Within SCAN, trigonal ordered Sr$_{0.5}$Ca$_{0.5}$O (P-3m1) (remark: doubtful: it includes the strain energy of another functional's geometry) is found to have a total energy with respect to the P-3m1 configuration with 25% unlike-atom pairs of 0.688 meV atom⁻¹.
Within DFT-HSE06, trigonal intermetallic Zr$_{2}$PdAuGa$_{2}$ (P3m1) (P3m1 order with 25% unlike pairs) (remark: doubtful: it includes the strain energy of another functional's geometry) is found to have a total energy with respect to the P-3m1 configuration with 25% unlike-atom pairs of -4.310 meV atom⁻¹.
Within DFT-HSE06, trigonal rubidium silver thallium selenide (RbAg$_{2}$TlSe$_{2}$) (P-3m1) (P-3m1 order with 62% unlike pairs) is found to have a total energy with respect to the P-3m1 configuration with 25% unlike-atom pairs of 5.721 meV atom⁻¹.
Within DFT (LDA), NbSeS (P-3m1) (P-3m1 order with 12% unlike pairs) (remark: doubtful: it includes the strain energy of another functional's geometry) is found to have a total energy with respect to the P-3m1 configuration with 25% unlike-atom pairs of -3.271 meV atom⁻¹.
RbTlAg2Te2 (Pmma) (P2/m order with 50% unlike pairs) was studied in HSE12 (remark: doubtful: it includes the strain energy of another functional's geometry), where its total energy with respect to the P-3m1 configuration with 25% unlike-atom pairs equals 10.55 meV atom⁻¹.